First-principles data

Cd3PbSSeTe2 in Fmmm was studied in PET-OMAD-S (machine-learned potential) (remark: doubtful: the cell and its end members may not have kept one structure), where its alloy formation enthalpy from the Pmmm parent compounds Pb4SSeTe2 and Cd4SSeTe2 equals -10.73 meV per atom.